* orthorhombic LaAu2ZnCd (#22): WC (remark: doubtful: it includes the strain energy of another functional's geometry) energy of mixing from LaAu2Zn2 and LaAu2Cd2 in the I4/mmm structure 15.57 meV/atom